NbLa2KO6 [No. 12]; r2SCAN; formation energy per atom: -3.30 eV/atom
TiIr2Au [P4/mmm]; r2SCAN+SOC; formation energy per atom: -0.51 eV/atom
NbTaGe [No. 69]; mBEEF; formation energy per atom: -0.36 eV/atom
Ga3MoSc2 [No. 166]; PBEsol; formation energy per atom: -0.50 eV/atom
ZnHg2Be3Te6 [No. 156]; PBEsol; formation energy per atom: -0.21 eV/atom
Sr3CaRh4Sn4 [I4mm]; r2SCAN; formation energy per atom: -0.69 eV/atom
Ag2ZnPbS2Te2 [Fmm2]; r2SCAN+SOC (remark: doubtful: it includes the strain energy of another functional's geometry); formation energy per atom: -0.27 eV/atom
OsBeSi [No. 107]; PBEsol; formation energy per atom: -0.54 eV/atom
MgCuVO4 [Cmcm]; LDA (remark: doubtful: it includes the strain energy of another functional's geometry); formation energy per atom: -2.38 eV/atom
In2KCs2I5 [No. 12]; N12; formation energy per atom: -1.02 eV/atom
Cu3YB2 [No. 191]; r2SCAN; formation energy per atom: 0.01 eV/atom
AlHg3La [No. 107]; rMS-RPBEl; formation energy per atom: -0.46 eV/atom